Computed values

DD-PBE0 on HSE06 geometries gives the P–Be complex (P_C–Be_Si) in 4H-silicon carbide (space group P6₃mc) (4H polytype, charge 0, spin 1/2, on the hexagonal site of Si and the quasi-cubic site of C, about C1 symmetry, nucleus: C with 1 Be at 1.81 Å and 3 Si at 1.85 to 1.86 Å, 3.0 Å from the atom with the most spin) a ¹³C Fermi contact term a of 5.40 MHz, a b(¹³C) (where A∥ = a + 2b) of 6.12 MHz and a spin density integrated over the atom's Voronoi cell of 0.057 electrons.
DD-PBE0 on HSE06 geometries gives the N–Al complex (N_C–Al_C) in diamond (carbon) (charge -1, spin 1/2, about Cs symmetry, nucleus: C with 4 C at 1.52 to 1.56 Å, 4.17 Å from the atom with the most spin, mean of 2 alike) a ¹³C Fermi contact term a of 13.5 MHz, a b(¹³C) (where A∥ = a + 2b) of 0.95 MHz and a spin density integrated over the atom's Voronoi cell of 0.010 electrons.